Computed values

| compound | symmetry | theory | elastic shear modulus [GPa] | tensile modulus [GPa] |
|---|---|---|---|---|
| CaSb2S4 | C2/m | r²SCAN+rVV10 | 12 | 31 |
| LiScIrAs | F-43m, cubic | r2SCAN | 56 | 147 |